Simulation summary

At the DFT-r2SCAN level, Co3Y4 in P-3, trigonal shows a volume of 22.0 Å³/atom.
At the r2SCAN+U level, Br6KLaPu in P-31c, trigonal shows a volume of 40.0 Å³/atom.